Computed values

## cleavage of the Si–N bond of the silicon nitride cluster model Si(NH2)3-NH2 by H3PO4 in aqueous solution, 1 further explicit water, etchant at 1 mol/L, associative path
ωB97M-V/SMD//B3LYP-D4 results
remark: this method missed its lab check; the change with temperature is unreliable; ωB97M-V's Si-N barriers are far below those from measured etch rates
Gibbs energy barrier at 80 °C (largest rise from the reactants or any minimum reached first): 35.6 kJ/mol
log10 of the Eyring rate per bond in s⁻¹ (80 °C, 1 mol/L of etchant): 7.6
Gibbs energy barrier at 160 °C (largest rise from the reactants or any minimum reached first): 32.6 kJ/mol
log10 of the Eyring rate per bond in s⁻¹ (160 °C, 1 mol/L of etchant): 9.0

## aqueous cleavage of the Si-O bond of Si(CH3)2-O in the ring Si(CH3)2O(SiH2O) (a cluster model of a low-k organosilicate) by F⁻, 3 further explicit waters, etchant at 1 mol/L, associative path
ωB97M-V/SMD//B3LYP-D4 results
remark: this method missed its lab check; the change with temperature is unreliable
Gibbs energy barrier at 80 °C (largest rise from the reactants or any minimum reached first): 44.8 kJ/mol
log10 of the Eyring rate per bond in s⁻¹ (80 °C, 1 mol/L of etchant): 6.2